According to DFT (r2SCAN), TiTa2NbC4 (P2/m) (+1.5% biaxial strain in the (001) plane) has a longest Ta bond length in the first coordination shell of 2.243 Å and a lattice strain Δd/d_0 of the (001) planes of -0.937 %.
At the DFT (r2SCAN) level, TiTa3Nb2C3 (Cm) (-1% biaxial strain in the (001) plane) shows a longest Ta bond length in the first coordination shell of 2.189 Å and a lattice strain Δd/d_0 of the (001) planes of 0.708 %.
According to DFT-PBEsol, orthorhombic Ta2NbGe6 (C222) (+2% biaxial strain in the (010) plane) has a longest Ta bond length in the first coordination shell of 2.908 Å and a lattice strain Δd/d_0 of the (010) planes of -0.921 %.
At the DFT (r2SCAN) level, monoclinic Ta4WTi2C7 (Cm) (-1.6% biaxial strain in the (001) plane) shows a longest Ta bond length in the first coordination shell of 2.239 Å and a lattice strain Δd/d_0 of the (001) planes of 0.990 %.
At the DFT (r2SCAN) level, monoclinic ordered Ta0.5Nb2.5Mo3Al2 (C2) (+1.2% biaxial strain in the (001) plane) shows a longest Ta bond length in the first coordination shell of 3.172 Å and a lattice strain Δd/d_0 of the (001) planes of -0.717 %.
According to DFT (r2SCAN), orthorhombic TiTaSi4 (F222) (+1.5% uniaxial strain along [100]) has a longest Ta bond length in the first coordination shell of 2.817 Å and a mean ε_trans of -0.204 %.
According to DFT-PBEsol, Ta2O5 (Cmmm) (-3.6% biaxial strain in the (001) plane) has a longest Ta bond length in the first coordination shell of 2.117 Å and a lattice strain Δd/d_0 of the (001) planes of 0.406 %.
According to DFT-PBE, monoclinic TaMoN2 (C2/m) (-0.8% uniaxial strain along [010]) has a longest Ta bond length in the first coordination shell of 2.248 Å and a mean ε_trans of 0.212 %.
At the DFT-PBEsol level, monoclinic ZrTa5C6 (P2/m) (-3% biaxial strain in the (001) plane) shows a longest Ta bond length in the first coordination shell of 2.222 Å and a lattice strain Δd/d_0 of the (001) planes of 2.158 %.
According to DFT-PBE, monoclinic ordered Ta0.5Nb0.5N (Pm) (+2% biaxial strain in the (001) plane) has a longest Ta bond length in the first coordination shell of 2.276 Å and a lattice strain Δd/d_0 of the (001) planes of -1.065 %.
At the DFT-PBEsol level, NiTa2O6 (P-1) (+1% biaxial strain in the (001) plane) shows a longest Ta bond length in the first coordination shell of 2.291 Å and a lattice strain Δd/d_0 of the (001) planes of -0.768 %.
At the DFT-PBE level, Sc3TaO7 (C2221) (-1% biaxial strain in the (001) plane) shows a longest Ta bond length in the first coordination shell of 2.032 Å and a lattice strain Δd/d_0 of the (001) planes of 0.729 %.